Computed values

formula, symmetry, theory, result
YRu, Pm-3m, PBEsol, density of states within about 0.2 eV of the Fermi level 0.894 states/eV per atom; mean Fermi velocity 5.428 10⁵ m/s; shear modulus (Hill average) 50.59 GPa; Young's modulus (Hill average) 133.6 GPa; elastic constant C11 219.5 GPa; elastic constant C12 76.47 GPa
trigonal Cu2In3, P-3m1, r²SCAN, "density of states within about 0.2 eV of the Fermi level 0.376 states/eV per atom; Drude plasma energy (mean over directions) 7.549 eV; Drude plasma energy (in the basal plane) 7.641 eV; Drude plasma energy (along c) 7.363 eV; resistivity times mean free path, ρλ (mean over directions) 9.914 10⁻¹⁶ Ω m²; resistivity times mean free path, ρλ (in the basal plane) 9.839 10⁻¹⁶ Ω m²"